Calculated properties

[PBE] GeSe6Sn2, isolated sheet: unit cell dimension a = 3.787 Å, lattice parameter b = 19.68 Å, average distance from each atom to its closest neighbor = 2.657 Å, geometric thickness (center to center of the outermost atoms) = 3.237 Å, average bond length from Se to its 3 closest atoms = 2.691 Å